Simulation summary

Mo (Im-3m), free-standing 3.94 nm thick (100) film, 25 atomic layers / PBEsol + non-self-consistent spin-orbit coupling on rescaled r²SCAN geometries / density of states at the Fermi level 0.631 states/(eV atom)
orthorhombic TiSi2 (Fddd), randomly distributed Si vacancies, concentration 4% on the silicon sublattice, 2.9 per 100 sites overall / LDA on PBEsol geometries / density of states at the Fermi level 0.46 states/(eV atom)
Cu (Fm-3m), free-standing 1.86 nm thick (111) film, 9 atomic layers, with 9 H atoms/nm² adsorbed in an ordered layer on the top face / DFT (r2SCAN) / density of states at the Fermi level (per atom of the conductor) 0.286 states/(eV atom)
cubic NiSi2 (Fm-3m), freestanding 0.72-nm-thick (100)-oriented thin film, 5-atomic-layer slab with two Si-terminated surfaces / PBEsol on rescaled r²SCAN geometries / density of states at the Fermi level 0.343 states/(eV atom)